DFT results

When TlCa4Ti2Ta3O16 (space group P2_1/c) is calculated with r2SCAN, the theoretical band gap is 2.45 eV.
When Ag3AuRu2(SO4)6 (space group C2/m) is calculated with r2SCAN, the formation energy is -1.08 eV/atom.
When RbBa4Nb13O22 (space group P4/nmm) is calculated with r2SCAN, the density is 6.63 g/cm³, the energy above competing phases is 16 meV/atom, the cohesive energy is 6.57 eV/atom and the states at Fermi level is 0.19 per eV per atom.
We ran r2SCAN on Sc4TeS4 (space group I4/m) and found that its shear modulus is 50 GPa and its Young's modulus is 123 GPa.
When Y2NiMnO6 (space group P21/c) is calculated with r²SCAN+U, the formation energy is -2.87 eV/atom.
We ran r²SCAN+U on Sr2Ca3V3O13 (space group P1) and found that its bulk modulus is 80 GPa.
We ran r2SCAN on HfNb5Ge6Sb5Te (space group P4mm) and found that its volume is 19.5 Å³/atom.
We ran HSE06 on AgMg2GaSe4 (space group Pmn2_1) and found that its theoretical least direct gap is 2.55 eV, its theoretical band gap with spin-orbit coupling is 2.45 eV, its density is 4.35 g/cm³ and its energy above competing phases is 3 meV/atom.
When HfTi2CN2 (space group Immm) is calculated with r2SCAN, the formation energy is -1.64 eV/atom.
When RuO2 (space group Pa-3) is calculated with r2SCAN, the net magnetic moment is 0.00 μB/atom.
When RbCuGeS3 (space group C2/c) is calculated with r2SCAN, the net magnetic moment is 0.00 μB/atom.
We ran r²SCAN+U on the H interstitial in Mg4MnO5 (space group I4/m) and found that its binding energy of one added H atom is -3.17 eV, its volume that one added H atom takes up is 3.9 Å³ and its change of the cell's net moment with one H atom added is 1 μB.
When CoRu3 (space group P-6m2) is calculated with r2SCAN, the density is 11.62 g/cm³, the energy above competing phases is 108 meV/atom, the cohesive energy is 5.80 eV/atom and the states at Fermi level is 0.81 per eV per atom.
When α-PbO2-type tin dioxide is calculated with HSE06, the formation energy is -1.67 eV/atom. As measured, SnO2 (rutile, P42/mnm) has a formation enthalpy of -138.8 kcal/mol.
We ran r2SCAN on Zr2RuSb2 (space group F-43m) and found that its volume is 23.2 Å³/atom.
We ran DD-r²SCANH with spin-orbit coupling on Cu3Cd2Zn2Al3Te8Se2 (space group C2) and found that its theoretical band gap is 1.84 eV.
We ran r²SCAN+D4 on B2TeO6 (space group P-1) and found that its strongest infrared line is 1254 cm⁻¹, its strength of the strongest infrared line is 3079 km/mol per formula unit, its strength per volume of all the infrared lines is 87.50 km/mol per Å³, its share of the strongest infrared line in the strength of all is 37 % and its highest vibration at Γ, without the longitudinal shift is 1254 cm⁻¹.
We ran r2SCAN on BiAsO3 (space group P-1) and found that its net magnetic moment is 0.00 μB/atom.
When Li2AlB4 (space group R-3m) is calculated with r2SCAN, the volume is 10.4 Å³/atom.
We ran r²SCAN+rVV10 on B2SO6(02-21) (space group R32) and found that its surface energy is 0.16 J/m2.
We ran r2SCAN on PbMgAl2Mo3O11 (space group P6_3mc) and found that its density is 6.28 g/cm³, its energy above competing phases is 17 meV/atom and its cohesive energy is 5.79 eV/atom.
We ran HSE06 on Cu4MoO5 (space group P-43m) and found that its theoretical band gap is 3.60 eV.
We ran r²SCAN+rVV10 on CsAg2AsSeS3 (space group P1) and found that its net magnetic moment is 0.00 μB/atom.
We ran r2SCAN on ScHf2Ti6N9 (space group R-3m) and found that its volume is 10.1 Å³/atom.
When Mn2Co2NiRhSn2 (space group P-4m2) is calculated with r2SCAN, the bulk modulus is 168 GPa.
When La16PtIr15O48 (space group P-1) is calculated with r2SCAN, the density is 9.86 g/cm³, the energy above competing phases is 87 meV/atom and the cohesive energy is 6.12 eV/atom.
We ran r²SCAN+rVV10 on Zn3GaAl5Se10S2 (space group C2) and found that its shear modulus is 29 GPa and its Young's modulus is 72 GPa.
When ScGaAl2O6 (space group P2_1/m) is calculated with HSE06, the theoretical least direct gap is 5.93 eV.
We ran r2SCAN on MgSc2O4 (space group Fd-3m) and found that its density is 3.54 g/cm³, its energy above competing phases is 45 meV/atom and its cohesive energy is 6.58 eV/atom.
When Ca7Mn8Si17O48 (space group P1) (element: Mn) is calculated with PBEsol+U+V (U and V by linear response), the largest moment of an atom by PBEsol+U+V is 4.22 μB.
We ran r²SCAN+rVV10 on LiAg2VS4(112) (space group I-4) and found that its surface energy is 0.47 J/m2.
When Ac2NTe (space group P4/nmm) is calculated with r2SCAN, the shear modulus is 23 GPa and the Young's modulus is 62 GPa.